Simulation summary

Rb2Se3 in Cmc21 was studied in r2SCAN+rVV10 and r2SCAN, where its effective LO phonon energy ħω_LO equals 15 meV.

Bi2 O9 Si3 in P63/m was studied in r²SCAN, where its effective LO phonon energy ħω_LO equals 60 meV.

Within r2SCAN+rVV10 and r2SCAN, Ag2 Ba1 Te2 in Pnma is found to have an effective LO phonon energy ħω_LO of 15 meV.

Al1 Bi1 O4 in Cmmm was studied in r²SCAN, where its effective LO phonon energy ħω_LO equals 71 meV.

Within r2SCAN+rVV10 and r2SCAN, ordered Sr0.5Ca0.5As in P-62m is found to have an effective LO phonon energy ħω_LO of 26 meV.

Within r²SCAN, Cu6Zn3As4S12 in R3 is found to have an effective LO phonon energy ħω_LO of 34 meV.

Ag2 Se2 Sr1 in P-3m1 was studied in r2SCAN+rVV10 and r2SCAN, where its effective LO phonon energy ħω_LO equals 21 meV.

Within r2SCAN+rVV10 and r2SCAN, Ba1 Ca1 Cd1 Sb2 in Cmc21 is found to have an effective LO phonon energy ħω_LO of 18 meV.

Within r2SCAN+rVV10 and r2SCAN, Ba1 S3 in P-421m is found to have an effective LO phonon energy ħω_LO of 22 meV.

Within r2SCAN+rVV10 and r2SCAN, Mo1 S4 Se2 W2 in P-6m2 is found to have an effective LO phonon energy ħω_LO of 38 meV.

In1 La1 O4 Sr1 in Pca21 was studied in r²SCAN, where its effective LO phonon energy ħω_LO equals 59 meV.

Al2 Be1 N4 Si1 in I-42m was studied in r²SCAN, where its effective LO phonon energy ħω_LO equals 115 meV.

Within r2SCAN+rVV10 and r2SCAN, P1 S2 Se2 Y1 in P-1 is found to have an effective LO phonon energy ħω_LO of 31 meV.

γ-PdCl2 was studied in r2SCAN+rVV10 and r2SCAN, where its effective LO phonon energy ħω_LO equals 36 meV.

Within r²SCAN, O1 Se1 Sr1 Zn1 in Cmc21 is found to have an effective LO phonon energy ħω_LO of 37 meV.

orthorhombic CsPbCl3 in Pnma was studied in r2SCAN+rVV10 and r2SCAN, where its effective LO phonon energy ħω_LO equals 26 meV.